{"formula": "amorphous InGaZnO4", "case": "In atom (bonded to 6 O; to 5 O without the defect; 3.93 Å from the defect) at interstitial H (charge -1; as H on metal; nearest metals Ga at 1.6 Å, In at 2.1 Å, In at 2.7 Å, Zn at 3.3 Å and In at 3.4 Å)", "xc": "HSE06 on r²SCAN geometries", "remark": "such values missed their lab check, which had only other elements; a learned potential made the glass; usually not the lowest form at this charge; the sign means little, as η is near 1", "quadrupole coupling C_Q of ¹¹⁵In [MHz]": -242}
{"formula": "bare (0001)-oriented ruthenium surface", "case": "ordered monolayer of the phosphonic acid C11H26NO3P (R-PO(OH)2 → RPO3H* + ½ H2, R = 11-aminoundecyl), molecules packed at 3.97 per nm², 1 to a cell", "xc": "rev-vdW-DF2", "remark": "this kind of calculation missed its lab check", "monolayer thickness (from the uncoated surface's top atom to the molecules', not counting H) [Å]": 13.6}
{"formula": "reaction Co(Me-amd)2(g) + 2/3 Si3H8(g) → CoSi2(s) + HMe-amd(g) + CH3NCNCH3(g) + 1/2 C2H4(g) + 8/3 H2(g)", "case": "HMe-amd: N,N'-dimethylacetamidine, Me-amd: N,N'-dimethylacetamidinate", "xc": "ωB97M(2) with measured sublimation enthalpies and rev-vdW-DF2's formation energy of the solid", "remark": "the same calculation in ωB97M-V missed its lab check", "reaction enthalpy at 298 K [eV]": -1.26}
{"formula": "bond cleavage in isolated Si(SiH3)F⁻ giving SiF⁻ + SiH3", "xc": "ωB97M-V//ωB97X-D3(BJ)", "remark": "not checked against measurements", "dissociation energy at 0 K [eV]": 2.91}
{"formula": "amorphous HfO2 surface with an OH density of 6.7 nm⁻²", "case": "reaction C3H9OSi* + H2O → C3H10OSi + OH* at a full inhibitor layer of (dimethylamino)trimethylsilane (bound by SiMe3(NMe2) + H* → SiC3H9* + C2H7N; 2.5 per nm²), 1.19 nm² supercell, gas pressure 10 Pa", "xc": "transition-state theory on r²SCAN+rVV10", "remark": "this method missed its lab check on layers' densities and losses; one patch of a glass that a learned potential made", "log10 of the net rate per site in s⁻¹, ignoring competing reactions (150 °C)": -0.1, "log10 of the net rate per site in s⁻¹, ignoring competing reactions (250 °C)": 0.0, "log10 of the net rate per site in s⁻¹, ignoring competing reactions (350 °C)": 0.1, "log10 of the net rate per site in s⁻¹, ignoring competing reactions (450 °C)": 0.2}
{"formula": "a-SiO2 with 4.1 Si-CH3 groups/nm²", "case": "etch step (*O)3Si(CH3) + HCl(g) → (*O)3SiCl + CH4(g) (HCl replacing CH3), Si center with bond distances of 1.62, 1.64 and 1.67 Å to O and 1.85 Å to C before reaction, 1.85 Å bond cleaved, 1.45 nm² simulation cell", "xc": "HSE06-D3(BJ)//r²SCAN+rVV10 with a CCSD(T) cluster correction", "remark": "not checked against measurements; may include the release of crowding strain; one patch of a glass that a learned potential made; one site of one small amorphous model", "reaction energy (from the separated reactants to the separated products) [eV]": -1.02, "reaction energy (from the separated reactants to the adsorbed products, before desorption) [eV]": -1.26, "desorption energy of the gaseous product [eV]": 0.24}
{"formula": "gaseous GaS⁻", "case": "singlet, anion of: gallium monosulfide", "xc": "ωB97X-D3(BJ)", "zero-point energy [eV]": 0.030, "harmonic wavenumber [cm-1]": 480}
{"formula": "a-In-Ga-O (cation ratio In:Ga = 3:1)", "case": "O atom (neighbours Ga at 1.78 Å (which has 4 O), In at 2.06 Å (6 O), In at 2.08 Å (5 O)), melt-quench model no. 4, without defects, 1 eV smearing, energy calibration from the experimental ZnO peak position", "xc": "r²SCAN with half a core hole", "remark": "such values missed their lab check; a learned potential made the glass", "onset of the O K-edge absorption (where the cross-section reaches 0.25 Mb) [eV]": 532.17, "centroid of the O K-edge absorption (over 528 to 548 eV) [eV]": 539.14, "peak energy of the O K-edge absorption (1st of 3 peaks) [eV]": 535.1, "peak energy of the O K-edge absorption (2nd of 3 peaks) [eV]": 539.9, "peak energy of the O K-edge absorption (3rd of 3 peaks) [eV]": 543.7}